formula; case; theory; remark; result
the gas-phase reaction Ti(CH3)2Cp2 → Ti(CH3)2Cp + Cp; -; a collision-limit estimate on CCSD(T)//PBE0-D3(BJ) with Lindemann falloff; not checked against measurements; log10 of an upper bound on the rate constant in s⁻¹ (300 °C, in 100 Pa of N2) -8.9
surface reaction H2O(ads) + Br(ads) → HBr(ads) + OH(ads) on Si-terminated hexagonal MoSi2(10-11); -; harmonic transition-state theory on RPBE//rev-vdW-DF2; the surface itself rearranges; "log10 of the forward rate constant in s⁻¹ (200 °C, per site at unit coverages) 7.4; log10 of the forward rate constant in s⁻¹ (300 °C, per site at unit coverages) 8.2; log10 of the forward rate constant in s⁻¹ (400 °C, per site at unit coverages) 8.8"
gaseous GeMe(NH2)2; name: diamido(methyl)germanium; binary-encounter-Bethe (BEB) theory on Hartree-Fock orbitals with an ωB97M-V threshold; not checked against measurements; "electron-impact ionization rate coefficient (Maxwellian electrons, kT = 2 eV) 6.4e-16 m³/s; electron-impact ionization rate coefficient (Maxwellian electrons, kT = 3 eV) 3.6e-15 m³/s; electron-impact ionization rate coefficient (Maxwellian electrons, kT = 5 eV) 1.8e-14 m³/s; electron-impact ionization rate coefficient (Maxwellian electrons, kT = 10 eV) 8.5e-14 m³/s"
one Ru atom on free-standing pristine hexagonal bilayer SiO2; at the transition state for passing through; r²SCAN+rVV10; -; "distance from the sheet's mid-plane 1.58 Å; Bader charge of Ru 0.11 e; Hirshfeld moment of Ru 1.90 μB; net spin moment 2 μB; shortest Ru-O distance 2.22 Å; shortest Ru-Si distance 2.46 Å"